Computed values

Formula	System	Method	Remark	Net s spin on the atom (in its PAW sphere) [electrons]	Net p spin on the atom (in its PAW sphere) [electrons]
a-InGaZnO4	O atom (neighbours Ga at 1.84 Å (which has 4 O), In at 2.09 Å (5 O), In at 2.13 Å (4 O); 2.38 Å from the defect) at an O vacancy (charge +1; the missing O was bonded to 2 In, 1 Ga and 1 Zn; nearest metals In at 1.8 Å, In at 2.1 Å, Ga at 2.1 Å, Zn at 2.7 Å and In at 3.1 Å)	LAK on r2SCAN geometries	a learned potential made the glass	0.008	0.080
amorphous Ga-Zn-O with Ga:Zn = 1:5	O atom (neighbours Ga at 1.84 Å (which has 3 O), Ga at 1.85 Å (4 O), Zn at 1.99 Å (4 O), Zn at 2.47 Å (5 O); 2.96 Å from the defect) at an O vacancy (charge +1; the missing O was bonded to 2 Ga and 1 Zn; nearest metals Ga at 1.6 Å, Ga at 1.9 Å, Zn at 2.2 Å, Zn at 3.0 Å and Zn at 3.4 Å)	HSE06 on r2SCAN geometries	a learned potential made the glass; the structure isn't a minimum in HSE06; this form is never the stable one in HSE06	0.003	0.047
amorphous In-Ga-Zn oxide (In:Ga:Zn = 1:3:2)	O atom (neighbours Ga at 1.82 Å (which has 3 O), Ga at 1.93 Å (4 O), Zn at 2.11 Å (4 O); 1.92 Å from the defect) at an O vacancy (charge +1; the missing O was bonded to 3 Ga; nearest metals Ga at 1.7 Å, Ga at 1.8 Å, Ga at 1.9 Å, Zn at 3.5 Å and Zn at 3.5 Å)	LAK on r2SCAN geometries	a learned potential made the glass; this form is never the stable one in HSE06	0.007	0.084